First-principles data

monoclinic LuBiWO₆ [Pc, No. 7]; r2SCAN with spin-orbit coupling; valence-band-edge spin splitting calculated with r²SCAN 34 meV; r2SCAN-calculated Rashba SOC parameter α of the VB edge 0.31 eV Å; fraction of the valence-band-edge spin texture along a single axis (r2SCAN) 100 %; r²SCAN-calculated overall uniaxial share of spin polarisation at the valence band edge 98 %; CBM spin splitting (r2SCAN) 48 meV